{"compound": "thermal ALD of NbSi2 on Si-terminated NbSi2(10-12) using Nb(CH3)3Cl2, SiH4 and H2 in sequence", "system": "doses: 10 Pa for 2 s then 100 Pa for 10 s then 100 Pa for 10 s, with 5 s purges", "method": "a mean-field microkinetic model on r²SCAN+rVV10//rev-vdW-DF2 (worse than guessing on published processes)", "remark": "this model missed its lab check; the model has no sink for the precursor's carbon, so any that stays limits growth; no sign that the precursor is stable; some by-products' volatility is assumed; saturation is unsure, as dense layers rebuild the surface; near this end, may be a numerical spike", "upper temperature limit of the ALD window (scanned from 50 to 400 °C) [°C]": 150}
{"compound": "PtCl2(CO)2–purge–Si2H6–purge sequence for thermal ALD of PtSi on the Si-terminated PtSi(011) substrate (lattice constants b < a < c)", "system": "doses: 10 Pa for 2 s then 100 Pa for 10 s, with 5 s purges", "method": "a mean-field microkinetic model on RPBE//rev-vdW-DF2 (worse than guessing on published processes)", "remark": "this model missed its lab check; growth from the precursor alone may be false; the model has no sink for the precursor's carbon, so any that stays limits growth; no sign that the precursor is stable; some by-products' volatility is assumed; saturation is unsure, as dense layers rebuild the surface; a dose's limit may be the assumed depth at some temperatures", "upper temperature limit of the ALD window (scanned from 50 to 400 °C) [°C]": 400}
{"compound": "Cp2MoH2/O2/H2 thermal ALD process for Mo on Mo(321)", "system": "doses: 10 Pa for 2 s then 100 Pa for 10 s then 100 Pa for 10 s, with 5 s purges", "method": "a mean-field microkinetic model on rev-vdW-DF2 (worse than guessing on published processes)", "remark": "this model missed its lab check; every site acts as a step edge in the model; the precursor already loosens a ligand as it lands; the model has no sink for the precursor's carbon, so any that stays limits growth; no sign that the precursor is stable; saturation is unsure, as dense layers rebuild the surface; rests on which adsorbates are assumed to crowd each other; the precursor may go on decomposing, so the real window may end far lower; the film may be impure", "upper temperature limit of the ALD window (scanned from 50 to 400 °C) [°C]": 400}
{"compound": "thermal ALD of Ru on Ru(0001) from Ru(acac)2(CO)2, then HCOOH", "system": "doses: 10 Pa for 2 s then 100 Pa for 10 s, with 5 s purges, acac: acetylacetonate", "method": "a mean-field microkinetic model on rev-vdW-DF2 (worse than guessing on published processes)", "remark": "this model missed its lab check; the model has no sink for the precursor's carbon, so any that stays limits growth; no sign that the precursor is stable; rests on which adsorbates are assumed to crowd each other; the precursor may go on decomposing, so the real window may end far lower; the film may be impure", "upper temperature limit of the ALD window (scanned from 50 to 400 °C) [°C]": 400}
{"compound": "thermal ALD of rhodium on Rh(111) with [RhCl(CO)2]2 as the precursor and N2O as the co-reactant", "system": "doses: 10 Pa for 2 s then 100 Pa for 10 s, with 5 s purges", "method": "a mean-field microkinetic model on optB88-vdW//rev-vdW-DF2 (worse than guessing on published processes)", "remark": "this model missed its lab check; the model has no sink for the precursor's carbon, so any that stays limits growth; no sign that the precursor is stable; near this end, growth may be false, as it's under a layer whose volatility is assumed", "upper temperature limit of the ALD window (scanned from 50 to 400 °C) [°C]": 225}
{"compound": "thermal ALD of CoSi on Co/Si-terminated CoSi(100) from Co(acac)2, then SiHCl3, then H2", "system": "doses: 10 Pa for 2 s then 100 Pa for 10 s then 100 Pa for 10 s, with 5 s purges, acac: acetylacetonate", "method": "a mean-field microkinetic model on r²SCAN+rVV10//rev-vdW-DF2 (worse than guessing on published processes)", "remark": "this model missed its lab check; growth from the precursor alone may be false; the model has no sink for the precursor's carbon, so any that stays limits growth; no sign that the precursor is stable; some by-products' volatility is assumed; the precursor may be bound too weakly, as this method favours another spin; the slab's lower magnetic state isn't used; the window has gaps", "upper temperature limit of the ALD window (scanned from 50 to 400 °C) [°C]": 400}
{"compound": "thermal ALD of RuSi on Ru/Si-terminated CsCl-type RuSi(110) from RuF5, then SiH3N(CH3)2", "system": "doses: 10 Pa for 2 s then 100 Pa for 10 s, with 5 s purges", "method": "a mean-field microkinetic model on RPBE//rev-vdW-DF2 (worse than guessing on published processes)", "remark": "this model missed its lab check; some by-products' volatility is assumed; saturation is unsure, as dense layers rebuild the surface; a dose's limit may be the assumed depth at some temperatures; near this end, a gap in growth may be false, as a full layer can jam in the model", "upper temperature limit of the ALD window (scanned from 50 to 400 °C) [°C]": 225}
{"compound": "three-step thermal ALD of Ir on the Ir(211) surface with sequential Ir(CH2CHCH2)3, O2 and H2 exposures", "system": "doses: 10 Pa for 2 s then 100 Pa for 10 s then 100 Pa for 10 s, with 5 s purges", "method": "a mean-field microkinetic model on r²SCAN+rVV10//rev-vdW-DF2 (worse than guessing on published processes)", "remark": "this model missed its lab check; every site acts as a step edge in the model; the precursor already loosens a ligand as it lands; the model has no sink for the precursor's carbon, so any that stays limits growth; no sign that the precursor is stable; the window has gaps; near this end, growth that counts as self-limited may still rise with the dose", "upper temperature limit of the ALD window (scanned from 50 to 400 °C) [°C]": 350}